Calculated properties

O_Cu in the outermost atomic layer of Cu(110), O relaxes off the site | rev-vdW-DF2 (remark: this method missed its lab check on pure metals; metastable, as the impurity lies lower away from the site) | O-for-Cu substitutional energy with μ(O) = E(H2O, gas) − E(H2, gas) and μ(Cu) = E(solid Cu) per atom: 1.19 eV | ΔE_seg (this site minus the equivalent site at 3.7 Å depth): -1.32 eV
a-InGaZnO4 at a low density of 5.24 g/cm³, O atom (neighbours Zn at 2.00 Å (which has 4 O), Zn at 2.02 Å (4 O), Zn at 2.08 Å (4 O), In at 2.15 Å (5 O); 2.62 Å from the defect) at interstitial H (charge -1; as H on metal; nearest metals Zn at 1.8 Å, In at 1.9 Å, Zn at 2.7 Å, Ga at 2.7 Å and In at 2.8 Å) | LAK ΔSCF on r²SCAN geometries (remark: not checked against measurements; a learned potential made the glass; usually not the lowest form at this charge; includes a lasting rearrangement of the glass; without the cell's charged background, about 0.2 eV higher per unit of positive charge) | O 1s core-level binding energy shift relative to the O average in the defect-free film: -0.71 eV
gaseous BCl2(Me-amd)⁻, doublet, anion of: dichloro(N,N'-dimethylacetamidinato)borane | ωB97X-D3(BJ) | N–B–N interatomic angle: 87 °
gas-phase reaction AlCl2(OEt) → AlHCl2 + MeCHO | transition-state theory on PBE0-D3(BJ) (remark: not checked against measurements; the saddle lies below the separated products) | common logarithm of the unimolecular rate coefficient in the high-pressure limit (s⁻¹), 200 °C: -3.0 | common logarithm of the unimolecular rate coefficient in the high-pressure limit (s⁻¹), 300 °C: 0.1 | common logarithm of the unimolecular rate coefficient in the high-pressure limit (s⁻¹), 400 °C: 2.0
bare Ru(0001) facet, reaction OMe* → O* + CH3* (ligand's decomposition on a metal; following MeOH → OMe* + H), 1.01 nm² cell | RPBE//r²SCAN+rVV10 | activation energy E_a: 1.35 eV | reverse barrier: 1.97 eV
amorphous oxide with a metal composition of In:Ga:Zn = 3:1:2, O atom (bonded to 1 In, 1 Ga and 1 Zn at 1.81 to 2.22 Å), defect-free, quenched sample 5 | r2SCAN meta-GGA (remark: such values missed their lab check; a learned potential made the glass; the sign means little, as η is near 1) | electric quadrupole coupling constant C_Q of the O-17 nucleus: -3.50 MHz | quadrupole asymmetry parameter η: 0.96
gaseous CF3Br⁺, doublet, cation of: bromotrifluoromethane | ωB97X-D3(BJ) (remark: a structure keeps a stray imaginary mode) | Hirshfeld charge q(C): 0.35 e | Hirshfeld net atomic charge on each fluorine: 0.04 e | Hirshfeld charge q(Br): 0.51 e | Hirshfeld spin density on C: 0.00 | integrated spin density on each F atom (Hirshfeld partitioning): 0.00 | Hirshfeld spin density on Br: 0.99
bare W(110), inhibitor layer of butylsilane (bound by SiH3(nBu) → SiC4H11* + ½ H2), 1.48 nm² cell | rev-vdW-DF2//r²SCAN+rVV10 (remark: r2SCAN+rVV10 missed its lab check on layers' densities and losses; a denser layer of further products may form) | saturated surface coverage, with filling stopped when sites run out or the energy gain per further molecule is more than 2.0 eV below that of the first: 4.7 molecules per nm²
OH-terminated amorphous SiO2 (4.1 OH nm⁻²), Mo(CO)6 adsorbed on a full inhibitor layer of benzotriazole (bound by benzotriazole + OH* → C6H4N3* + H2O; 2.1 per nm²), less one molecule per cell,, 1.45 nm² cell | transition-state theory on r²SCAN+rVV10 (remark: not checked against measurements; one patch of a glass that a learned potential made; the reference layer relaxed to a lower form; the slab has a lower form; with estimated vibrations) | k_B T² d ln k_des/dT for molecular desorption at 250 °C: 0.47 eV | log10 of the pre-exponential for desorption of the adsorbed molecule without reaction, in s⁻¹, at 250 °C: 16.4 | log10(k_des/s⁻¹) for molecular desorption at 150 °C: 10.8 | log10(k_des/s⁻¹) for molecular desorption at 250 °C: 11.9 | log10(k_des/s⁻¹) for molecular desorption at 350 °C: 12.6
a-Si3N4 slab terminated by NH2 (4.3 nm⁻²) and NH (4.3 nm⁻²), reaction Mo(PhEt)2 → Mo(PhEt)* + PhEt (Mo(PhEt)2 = bis(ethylbenzene)molybdenum) at a full inhibitor layer of acetic acid (bound by AcOH + NH2* → C2H3O2* + NH3; 4.3 per nm²), less one molecule per cell,, 1.16 nm² cell | rev-vdW-DF2//r²SCAN+rVV10 (remark: not checked against measurements; its edge-sharing tetrahedra may be unusually reactive; one patch of a glass that a learned potential made; other bonds change too; the slab has a lower form) | reaction energy to the fully separated products, referenced to the separated reactants: 0.71 eV
one added water molecule (whole or as two hydroxyls) in amorphous Ga-Zn oxide (Ga:Zn = 1:1), at a site beside a void where it rests at charge 0 as two hydroxyls, with O bonded to Ga at 2.01 Å, Zn at 2.10 Å, Ga at 2.14 Å, and O bonded to Ga at 2.01 Å, Zn at 2.04 Å | DD-PBE0 (remark: a learned potential made the glass; not checked against measurements, and a related check on crystals missed; one site in one model) | energy of the hydroxyl pair with respect to the undissociated molecule: -0.19 eV
bare Mo(110), MoO2Cl2 adsorbed, 1.12 nm² cell | r²SCAN+rVV10 (remark: a structure isn't fully relaxed; the adsorbed molecule has a nearly broken bond) | adsorption energy for molecular (undissociated) adsorption, negative if favourable: -5.06 eV
amorphous oxide with a metal composition of In:Ga:Zn = 5:1:6, O atom (bonded to 1 In and 3 Zn at 1.98 to 2.12 Å), defect-free, quenched sample 4 | r²SCAN with semicore states (remark: such values missed their lab check; a learned potential made the glass) | electric quadrupole coupling constant C_Q of the O-17 nucleus: 2.89 MHz
bixbyite indium oxide, Cr-on-In substitution, on the In site with 6 O neighbours at a mean 2.19 Å, net spin 2 μB at charge +1 and 3 μB at charge 0, in a metastable form at charge 0 | HSE06 hybrid DFT (remark: such values missed their lab check) | Franck–Condon relaxation energy in charge state +1 after a vertical transition from charge state 0: 1.01 eV | Huang–Rhys factor in charge state +1, starting from the geometry of charge state 0: 20 | effective phonon energy at charge +1, +1/0 configuration coordinate: 46 meV | Franck–Condon relaxation energy in charge state 0 after a vertical transition from charge state +1: 1.12 eV | Huang–Rhys factor in charge state 0, starting from the geometry of charge state +1: 24 | effective phonon energy at charge 0, +1/0 configuration coordinate: 44 meV
gaseous Hf(C12H20N)(C7H7) (C12H20N has SMILES CC(C)(C)c1ccc(C(C)(C)C)[n-]1, C7H7 has SMILES C1=CC=C[CH-]C=C1), from the crystal with space group P21/c, 4 formula units per primitive cell, hypothetical packing copied from the Zr analogue | rev-vdW-DF2 | dipole moment: 2.44 D | mean distance between bonded hafnium and nitrogen atoms: 2.342 Å | mean distance between bonded hafnium and carbon atoms: 2.369 Å
TaN (P-6m2), free-standing 0.72 nm thick (0001) film, 5 atomic layers, both faces Ta-terminated, with 6.7 O atoms/nm² adsorbed in an ordered layer on the top face | r2SCAN meta-GGA | O height above the topmost atom of the film: 1.16 Å | minimum distance between adsorbed O and its nearest Ta neighbor: 2.00 Å